First-principles data

r2SCAN gives a neutral S interstitial in Y5S7 in C2/m (36-atom cell) a maximum displacement of a host atom from its unrelaxed position of 2.858 Å.
r2SCAN gives a neutral platinum interstitial in Pt₂LaSrP₂ in #194 (cell size N_atoms = 48) a maximum displacement of a host atom from its unrelaxed position of 0.334 Å.
r2SCAN predicts that a neutral radium interstitial in SrRaBr₄ in #166 (cell size N_atoms = 24) has a maximum displacement of a host atom from its unrelaxed position of 0.138 Å.
r2SCAN predicts that a neutral fluorine interstitial defect in IrCdRbCl₆ in #149 (cell size N_atoms = 27) has a maximum displacement of a host atom from its unrelaxed position of 2.639 Å.
PBEsol gives a neutral Ga vacancy (2-fold site) in MnGa3 in P42/mnm (32-atom cell) a maximum displacement of a host atom from its unrelaxed position of 0.217 Å.
r2SCAN predicts that a neutral calcium interstitial in CuMgCa in #157 (cell size N_atoms = 27) (remark: doubtful: a label or description may not fit the structure that was computed) has a maximum displacement of a host atom from its unrelaxed position of 3.874 Å.
r2SCAN gives a neutral gold interstitial in AuAgK₄P₂ in #12 (cell size N_atoms = 32) a maximum displacement of a host atom from its unrelaxed position of 0.600 Å.
r2SCAN gives a neutral hydrogen interstitial defect in Pd₃Rh in #221 (cell size N_atoms = 32) a maximum displacement of a host atom from its unrelaxed position of 0.037 Å.
PBEsol predicts that a neutral bromine-site vacancy in H₄MnO₂Br₂ in #12 (cell size N_atoms = 36) (remark: not the ground state) has a maximum displacement of a host atom from its unrelaxed position of 0.955 Å.
r2SCAN gives a neutral arsenic-site vacancy in AlCa₂GeAs in #2 (cell size N_atoms = 30) a maximum displacement of a host atom from its unrelaxed position of 0.361 Å.
r2SCAN predicts that a neutral hydrogen interstitial defect in Nb₂MgS₄ in #58 (cell size N_atoms = 28) has a maximum displacement of a host atom from its unrelaxed position of 0.058 Å.
r²SCAN+D3(BJ) gives a neutral sulfur interstitial in ordered SnS₁.₂₅Te₀.₇₅ in #156 (cell size N_atoms = 36) a maximum displacement of a host atom from its unrelaxed position of 0.329 Å.
r2SCAN predicts that a neutral oxygen interstitial defect in Cu₄Rh in #87 (cell size N_atoms = 30) has a maximum displacement of a host atom from its unrelaxed position of 0.255 Å.
PBEsol gives a neutral O interstitial in Fe3Ni20B6 in Fm-3m (29-atom cell) a maximum displacement of a host atom from its unrelaxed position of 0.064 Å.
r2SCAN gives a neutral Sr interstitial in Cs2SrCdCl6 in Fm-3m (30-atom cell) a maximum displacement of a host atom from its unrelaxed position of 1.020 Å.
r2SCAN predicts that a neutral P vacancy (4-fold site) in AlBP2 in Pmn21 (32-atom cell) has a maximum displacement of a host atom from its unrelaxed position of 0.378 Å.
r2SCAN predicts that a neutral nitrogen interstitial defect in Al₂NiIrMo₁₂ in #25 (cell size N_atoms = 32) has a maximum displacement of a host atom from its unrelaxed position of 0.345 Å.
r2SCAN gives a neutral lithium interstitial defect in AlSc₄Y₂N₇ in #166 (cell size N_atoms = 42) a maximum displacement of a host atom from its unrelaxed position of 0.227 Å.
r2SCAN gives a neutral carbon interstitial defect in NiCo₂TiSi₂ in #11 (cell size N_atoms = 24) a maximum displacement of a host atom from its unrelaxed position of 0.195 Å.
r2SCAN predicts that a neutral H interstitial in Cu6InSi in Pmm2 (32-atom cell) has a maximum displacement of a host atom from its unrelaxed position of 0.328 Å.
PBEsol gives a neutral thallium interstitial in OsCrTlO₆ in #149 (cell size N_atoms = 27) a maximum displacement of a host atom from its unrelaxed position of 0.341 Å.
r2SCAN predicts that a neutral H interstitial in SnZnSe2 in Pmmn (32-atom cell) has a maximum displacement of a host atom from its unrelaxed position of 0.438 Å.
r2SCAN gives a neutral V vacancy (15-fold site) in V3C in Pmmn (32-atom cell) a maximum displacement of a host atom from its unrelaxed position of 0.212 Å.
r2SCAN predicts that a neutral Cu interstitial in Rb2OsF6 in P-3m1 (27-atom cell) has a maximum displacement of a host atom from its unrelaxed position of 0.116 Å.